Simulation summary

| Crystal | Case | Method | Remark | Ground-state spin multiplicity |
|---|---|---|---|---|
| gaseous HfCpH2⁺ | cation of: (cyclopentadienyl)dihydridohafnium | ωB97M-V//ωB97X-D3(BJ) | - | 1 |
| gaseous RuEt | name: ethylruthenium | ωB97M-V//ωB97X-D3(BJ) | a species has a lower, rearranged form | 4 |
| gaseous Mn(CO)4⁻ | anion of: tetracarbonylmanganese | ωB97M-V//ωB97X-D3(BJ) | - | 3 |
| gaseous TaMe2⁻ | anion of: dimethyltantalum | ωB97M-V//ωB97X-D3(BJ) | a ground state's spin is unsure | 3 |
| gaseous FeBr2(CO)4⁺ | cation of: dibromotetracarbonyliron | ωB97M-V//ωB97X-D3(BJ) | - | 2 |
| gaseous ZrMe | name: methylzirconium | ωB97M-V//ωB97X-D3(BJ) | a ground state's spin is unsure | 2 |
| gaseous Pt(hfac)2 | hfac: hexafluoroacetylacetonato | ωB97M-V//PBE0-D3(BJ) | - | 1 |
| gaseous TaH4⁻ | anion of: tantalum tetrahydride | ωB97M-V//ωB97X-D3(BJ) | - | 3 |